{"formula": "F-modified Si(100) (13.5 F nm⁻² added to the bare p(2×2) buckled-dimer reconstruction)", "case": "one impact of a neutral 50 eV Ar atom, incident along the normal, aimed at a point 0.1 Å from the middle of the widest gap between the top atoms, on a line that passes 1.44 Å from F 0.5 Å below the top and 0.89 Å from Si 3.5 Å below the top, slab at 0 K", "xc": "r2SCAN molecular dynamics", "remark": "the slab is thin for this impact; one trajectory, not a mean", "greatest depth of the Ar (below the host's highest atom, negative above it) [Å]": 4.65}
{"formula": "wurtzite AlN", "case": "tantalum substituting for aluminum, charge +1, spin 1/2, about Cs symmetry, nucleus: Al with 4 N at 1.88 to 1.91 Å, 3.26 Å from the atom with the most spin", "xc": "PBEsol on HSE06 geometries", "quadrupole coupling eQVzz/h of ²⁷Al [MHz]": 2.17, "net spin on the atom (in its Voronoi cell) [electrons]": 0.016}
{"formula": "monoclinic HfO2", "sg": "P21/c", "case": "W on Hf's site next to interstitial H, net spin 1 μB at charge 0 and 2 μB at charge -1", "xc": "r²SCAN", "remark": "from an extrapolated curve; such barriers missed their lab check, and real ones can be far lower", "classical capture barrier from the configuration-coordinate curves (electron capture at charge 0) [eV]": 0.06, "Marcus capture barrier (electron capture at charge 0) [eV]": 0.06}
{"formula": "bare NiAl(110) surface", "case": "ordered monolayer of the phosphonic acid C4H11O3P (R-PO(OH)2 → RPO3* + H2, R = butyl)", "xc": "optB88-vdW on rev-vdW-DF2 geometries", "remark": "not checked against measurements; a small difference, which magnifies errors; at one density or more, the molecules pull a cation off the surface, and may etch it", "reaction energy per added molecule (on going from 3.46 to 4.33 per nm², negative if favourable) [eV]": 0.3}
{"formula": "RuSi", "sg": "Pm-3m, #221", "case": "diffusion of interstitial indium", "xc": "r²SCAN", "remark": "not checked against measurements", "migration barrier (in all three dimensions) [eV]": 3.46, "solution energy at the highest saddle (against bulk In) [eV]": 11.55}
{"formula": "amorphous In-Ga oxide (In:Ga = 1:5)", "case": "O atom (bonded to 3 Ga; 3.66 Å from the defect) at interstitial H (charge -1; as a hydroxyl; nearest metals Ga at 2.3 Å, Ga at 2.5 Å, Ga at 2.6 Å, Ga at 2.7 Å and Ga at 2.9 Å)", "xc": "r²SCAN", "remark": "such values missed their lab check; a learned potential made the glass; metals trap two of the electrons, and in HSE06 such forms are almost never as stable as charge +1; includes a lasting rearrangement of the glass", "quadrupole coupling C_Q of ¹⁷O [MHz]": 5.23, "field-gradient asymmetry η": 0.23}
{"formula": "theta-Al2O3", "case": "defect pair of magnesium substituting for aluminum and magnesium substituting for aluminum, charge +1, spin 3/2, on the Al site with 4 O at a mean 1.77 Å and the Al site with 6 O at a mean 1.93 Å, about C1 symmetry, nucleus: Mg with 6 O at 1.96 to 2.12 Å, part of the defect, 2.06 Å from the atom with the most spin", "xc": "HSE", "remark": "the isotropic part lacks core polarization", "principal ²⁵Mg hyperfine value (smallest in size) [MHz]": 0.53, "principal ²⁵Mg hyperfine value (middle in size) [MHz]": 0.82, "principal ²⁵Mg hyperfine value (largest in size) [MHz]": 0.88}
{"formula": "amorphous ternary oxide containing indium and zinc in a mole ratio of 5 to 1", "case": "Zn atom (bonded to 4 O; 2.72 Å from the defect) at interstitial H (charge -1; as a hydroxyl; nearest metals Zn at 2.5 Å, Zn at 2.7 Å, In at 2.8 Å, In at 2.8 Å and In at 2.9 Å)", "xc": "r²SCAN", "remark": "not checked against measurements; a learned potential made the glass; it may ionize in a larger cell; metals trap two of the electrons, and in HSE06 such forms are almost never as stable as charge +1; without the cell's charged background, about 0.2 eV higher per unit of positive charge; with the core hole its sign may differ", "initial-state Zn 1s binding-energy shift (relative to its element's mean in the defect-free film) [eV]": 0.45, "initial-state Zn 1s binding-energy shift (relative to the same atom without the defect) [eV]": 0.40}
{"formula": "β-Si3N4(0001) with 6.0 NH2 and 6.0 NH per nm²", "case": "Cl atom (bonded to Nb; accepting 2 H bonds from N; one of 5 alike) of intact adsorbed NbCl5, coverage 0.67 per nm²", "xc": "HSE06 ΔSCF on r2SCAN+rVV10 geometries", "remark": "not checked against measurements; less sure, as electrons probably drifted into a level that the hole pulls down", "core-level Cl 2p3/2 binding-energy shift (relative to Cl bonded to Nb in gaseous NbCl5, a mean over 5 such atoms) [eV]": -2.71}
{"formula": "pristine (010) facet of β-phase Ga2O3", "case": "Cl atom (bonded to 2 Ga of the surface) of reacted SiHCl3 (split into Cl2HSi (on Ga and O) and Cl (on Ga)), coverage 0.73 per nm²", "xc": "HSE06 ΔSCF on r2SCAN+rVV10 geometries", "remark": "not checked against measurements; the surface is metastable, as it has a lower form; other products may be lower", "core-level Cl 2p3/2 binding-energy shift (relative to Cl bonded to Si in gaseous SiHCl3) [eV]": -1.10}
{"formula": "zincblende GaAs", "case": "sodium substituting for gallium, charge -1, spin 1/2, about C3v symmetry, nucleus: Ga with 4 As at 2.45 to 2.46 Å, 4.2 Å from the atom with the most spin, mean of 3 alike", "xc": "HSE", "remark": "the isotropic part lacks core polarization", "principal ⁶⁹Ga hyperfine value (smallest in size) [MHz]": -7.72, "principal ⁶⁹Ga hyperfine value (middle in size) [MHz]": -8.19, "principal ⁶⁹Ga hyperfine value (largest in size) [MHz]": -9.00}
{"formula": "the product complex of the gas-phase ligand exchange WHCl4 + AlH3 → WH2Cl3 + AlH2Cl", "case": "doublet", "xc": "PBE0-D3(BJ)//ωB97X-D3(BJ) (ωB97X-V for some structures)", "remark": "not checked against measurements; strong spin-orbit coupling is left out", "enthalpy at 298 K relative to the separated reactants [kJ/mol]": -232.6}
{"formula": "amorphous ternary oxide containing indium and gallium in a mole ratio of 1 to 1", "case": "O atom (bonded to 2 In and 1 Ga; 2.71 Å from the defect) at an O vacancy (charge +2; the missing O was bonded to 3 In and 1 Ga; nearest metals In at 2.4 Å, In at 2.5 Å, Ga at 2.7 Å, In at 2.7 Å and Ga at 3.2 Å)", "xc": "r²SCAN", "remark": "such values missed their lab check; a learned potential made the glass; the structure isn't a minimum in HSE06", "quadrupole coupling C_Q of ¹⁷O [MHz]": 4.09, "field-gradient asymmetry η": 0.04}
{"formula": "bare m-ZrO2(-111) surface", "case": "Cl atom (bonded to 3 F, and to O of the surface) of intact adsorbed ClF3, coverage 0.75 per nm²", "xc": "r2SCAN ΔSCF on r2SCAN+rVV10 geometries", "remark": "its lab check passed, but had no case like this; at best metastable, as a reacted form is lower; less sure, as electrons probably drifted into a level that the hole pulls down", "core-level Cl 2p3/2 binding energy (from the vacuum level of the adsorbate-free surface, calibrated to one measured line) [eV]": 208.24}
{"formula": "aqueous cleavage of the Si-H bond of Si(OSiH3)(SiH3)2-H (a cluster model of silicon's native oxide) by acid hydrolysis with H3O⁺", "case": "3 further explicit waters, etchant at 1 mol/L, an alternative to the lowest path found, associative path", "xc": "ωB97M-V/C-PCM//B3LYP-D4", "remark": "this method missed its lab check; a structure keeps a stray imaginary mode; probably too high, as the hydronium must stay beside the bond", "Gibbs energy barrier at 25 °C (largest rise from the reactants or any minimum reached first) [kJ/mol]": 144.9}
{"formula": "SH- and H-passivated Ge(100)-2×1 (one of each per dimer, SH lining one side of the row and H the other)", "case": "C atom (in C2H5Zn; bonded to 2 H, C and Zn) of the adsorbed product of the step S-H* + ZnEt2 → S-ZnEt* + C2H6, coverage 0.78 per nm²", "xc": "r2SCAN ΔSCF on r2SCAN+rVV10 geometries", "remark": "its lab check passed, but had no case like this; the product may have lower forms", "core-level C 1s binding energy (from the vacuum level of the adsorbate-free surface, calibrated to one measured line) [eV]": 288.41}
{"formula": "wurtzite-type GaN with magnesium substituted on 4.17% and tantalum on 2.08% of the cation sites", "case": "stress-free, one quasi-random Ga45Mg2TaN48 cell, uniform polarization reversal through the layered hexagonal structure", "xc": "r²SCAN", "remark": "not checked against measurements", "switching barrier [meV per formula unit]": 438.8, "energy of the reversed state relative to the start, with the dopants left in place [meV per formula unit]": 0.4, "spontaneous polarization (half the charge switched along c) [μC/cm²]": 131.9}
{"formula": "gaseous In(NH2)(NHtBu)2", "case": "name: amidobis(tert-butylamido)indium", "xc": "G0W0@ωB97X-D3(BJ)//ωB97X-D3(BJ)", "remark": "not checked against measurements", "binding energy of occupied level 14 (counted from the highest, with levels of like energy grouped) [eV]": 15.4, "binding energy of occupied level 15 (counted from the highest, with levels of like energy grouped) [eV]": 15.5, "binding energy of occupied level 16 (counted from the highest, with levels of like energy grouped) [eV]": 15.9, "binding energy of occupied level 17 (counted from the highest, with levels of like energy grouped) [eV]": 18.1, "binding energy of occupied level 18 (counted from the highest, with levels of like energy grouped) [eV]": 22.2, "binding energy of occupied level 19 (counted from the highest, with levels of like energy grouped) [eV]": 23.0}
{"formula": "silanol-terminated SiO2 (α-cristobalite, (101) face) with 4.9 single ≡Si–OH sites per nm²", "case": "C atom (in a molecule with no bond to the surface; bonded to 3 H and N; one of 2 alike) of intact adsorbed SiH3(NMe2), coverage 0.61 per nm²", "xc": "PBEsol ΔSCF on r2SCAN+rVV10 geometries", "remark": "its lab check passed, but had no case like this", "core-level C 1s binding energy (from the vacuum level of the adsorbate-free surface, calibrated to one measured line) [eV]": 291.44}
{"formula": "WO3 (amorphous)", "case": "reaction W-O + H2 → W-H + H-O of one molecule with one W-O bond, at one 1.7 Å bond picked for a low product, with the attacked W bonded to 4 O, and the leaving O to 1 W, at the transition state", "xc": "r2SCAN+rVV10", "remark": "a learned potential made the glass; its cells are open ones, with large voids; reducing the cations instead may be far more favourable; the attacked bond doesn't fully break", "imaginary wavenumber with the rest of the glass held still [cm-1]": 1384, "distance from the attacked W to the leaving O [Å]": 1.81, "distance from the attacked W to the molecule's attacking H [Å]": 1.87, "distance from the molecule's attacking H to the transferred H [Å]": 1.20, "distance from the leaving O to the transferred H [Å]": 1.18}
{"formula": "decomposition of adsorbed SiHCl3 to adsorbed SiHCl2 and adsorbed Cl on silicon-terminated Mo3Si(110) with 8.9 preadsorbed silicon atoms per square nanometer", "case": "1.35 nm² cell", "xc": "rev-vdW-DF2", "remark": "this method missed its lab check on clean surfaces' barriers; it binds differently on the clean surface; the clean surface's value is doubtful", "energy of the transition state less that on the clean surface, both relative to the gas [eV]": 0.70}
{"formula": "amorphous ternary oxide containing indium and zinc in a mole ratio of 1 to 1", "case": "O atom (bonded to 2 In and 2 Zn at 1.98 to 2.19 Å), defect-free, quenched sample 6", "xc": "r²SCAN", "remark": "such values missed their lab check; a learned potential made the glass", "quadrupole coupling C_Q of ¹⁷O [MHz]": 2.73, "field-gradient asymmetry η": 0.43}
{"formula": "cubic Y2O3", "case": "silicon substituting for yttrium, on the Y site with 6 O neighbours at a mean 2.28 Å, net spin 1 μB at charge 0 and 0 μB at charge -1, in a metastable form at charge 0", "xc": "r²SCAN", "remark": "it has rearranged away from the named sites; one charge is never the lowest (negative U); such barriers missed their lab check, and real ones can be far lower", "classical capture barrier from the configuration-coordinate curves (electron capture at charge 0) [eV]": 0.01, "Marcus capture barrier (electron capture at charge 0) [eV]": 0.01}
{"formula": "metal–ferroelectric–metal stack (P4mm PbZr0.5Ti0.5O3 (001) film, TiN (001) electrodes, short-circuited)", "case": "17 cation planes thick, ending in (Zr,Ti)O2, ordered alloy, rock-salt TiN strained to fit the film, abrupt single-domain model, planes counted from the interface that the polarization points away from", "xc": "r2SCAN+rVV10", "remark": "not checked against measurements; the electrode is strained by up to 5.5%", "mean cation Bader charge in cation plane 1 [e]": 2.43, "mean cation Bader charge in cation plane 2 [e]": 1.41, "mean cation Bader charge in cation plane 3 [e]": 2.46, "mean cation Bader charge in cation plane 4 [e]": 1.40, "mean cation Bader charge in cation plane 5 [e]": 2.46, "mean cation Bader charge in cation plane 6 [e]": 1.40}
{"formula": "gas-phase dissociative electron attachment e⁻ + Ru(CO)3(NCMe) → Ru(CO)2(NCMe)⁻ + CO", "case": "NCMe: acetonitrile", "xc": "r2SCAN-D4//ωB97X-D3(BJ)", "remark": "not checked against measurements", "thermochemical threshold energy at 0 K [eV]": 0.24}
{"formula": "amorphous ternary oxide containing indium and gallium in a mole ratio of 2 to 1", "case": "O atom (bonded to 2 In and 1 Ga; 3.88 Å from the defect) at an O vacancy (charge 0; the missing O was bonded to 4 In; nearest metals In at 1.8 Å, In at 1.9 Å, In at 2.4 Å, In at 2.5 Å and Ga at 3.5 Å)", "xc": "r²SCAN", "remark": "not checked against measurements; a learned potential made the glass; with the core hole its sign may differ", "initial-state O 1s binding-energy shift (relative to its element's mean in the defect-free film) [eV]": -0.02, "initial-state O 1s binding-energy shift (relative to the same atom without the defect) [eV]": -0.10}
{"formula": "perovskite BaTiO3 with 1 Na for Ba and 1 Nb for Ti in 8 formula units", "case": "one quasi-random cell, stress-free, space group R3m", "xc": "GGA-PBEsol", "remark": "not checked against measurements", "lowest zone-center optical phonon (40-atom cell, no LO-TO splitting) [cm-1]": 92, "highest zone-center optical phonon (40-atom cell, no LO-TO splitting) [cm-1]": 798}
{"formula": "AlH(CH3)2* → AlH(CH3)* + CH3* over Al-terminated θ-phase CuAl2(001), hfac precoverage 2.2 nm⁻²", "case": "1.83 nm² cell, hfac: hexafluoroacetylacetonate", "xc": "r2SCAN+rVV10//rev-vdW-DF2", "remark": "the same calculation in rev-vdW-DF2 missed its lab check on clean surfaces' barriers; counts from the reactant's rearranged layer; the search may have missed a lower arrangement of the layer", "energy of the transition state relative to the gas-phase reactant [eV]": -1.45}
{"formula": "a-In–Ga–Zn–O with cation ratio In:Ga:Zn = 2:1:2", "case": "Zn atom (bonded to 4 O at 1.93 to 2.02 Å), defect-free, quenched sample 6", "xc": "HSE06 on r2SCAN geometries", "remark": "such values missed their lab check; a learned potential made the glass", "quadrupole coupling C_Q of ⁶⁷Zn [MHz]": 16.8}
{"formula": "zinc-blende GaSb", "sg": "F-43m", "case": "interstitial H, charge +1, no free-carrier scattering", "xc": "PBEsol (partly with r2SCAN force constants) + T-matrix and Boltzmann transport", "remark": "the same calculation in r2SCAN missed its lab check on dopants that give free carriers; the defect's scattering is probably a little low; the host's gap nearly or wholly closes in this functional; rough, as an atom is too loosely held to be harmonic", "lattice thermal conductivity at 300 K (1e17 defects/cm³) [W/(m K)]": 29.9, "lattice thermal conductivity at 300 K (1e18 defects/cm³) [W/(m K)]": 29.5, "lattice thermal conductivity at 300 K (1e19 defects/cm³) [W/(m K)]": 26.4, "lattice thermal conductivity at 300 K (1e20 defects/cm³) [W/(m K)]": 17.7, "lattice thermal conductivity at 300 K (1e21 defects/cm³) [W/(m K)]": 8.56}
{"formula": "initially bare rutile SnO2(110), after adsorbing 2.3 HBr per nm²", "case": "1.29 nm² cell", "xc": "r2SCAN+rVV10", "remark": "sensitive to the slab's thickness", "mean Bader charge before the modification (surface O bonded to 1 H of the added atoms) [e]": -1.22, "mean Bader charge after the modification (surface O bonded to 1 H of the added atoms) [e]": -1.26, "mean length of the intact back bonds to Sn before the modification (surface O bonded to 1 H of the added atoms) [Å]": 1.978, "mean length of the intact back bonds to Sn after the modification (surface O bonded to 1 H of the added atoms) [Å]": 2.101}
{"formula": "BiSbTe3", "sg": "P2/m, #10", "case": "palladium substituting for bismuth, an ordered alloy", "xc": "HSE", "remark": "this charge state isn't settled", "distance from the Pd atom to its nearest neighbour, Te (charge +1) [Å]": 2.70, "displacement of the Pd atom from the lattice site (charge +1) [Å]": 0.35}